DFT results

- amorphous In-Zn oxide (In:Zn = 1:3), defect-free: LAK on r²SCAN geometries (remark: such values missed their lab check; a learned potential made the glass) average magnitude of the ¹⁷O quadrupole coupling constant C_Q (mean of 7 melt-quenched structures) 2.31 MHz, lowest per-sample mean magnitude of the ¹⁷O nuclear quadrupole coupling constant C_Q across 7 quenched samples 2.21 MHz, highest per-sample mean magnitude of the ¹⁷O nuclear quadrupole coupling constant C_Q across 7 quenched samples 2.44 MHz, 1σ spread of the average magnitude of the ¹⁷O nuclear quadrupole coupling constant (C_Q) over 7 quenched structures 0.10 MHz, mean size of the quadrupole coupling C_Q of ⁶⁷Zn, mean over 7 quenched samples 20.9 MHz, minimum mean magnitude of the ⁶⁷Zn nuclear quadrupole coupling constant C_Q over 7 quenched samples 19.3 MHz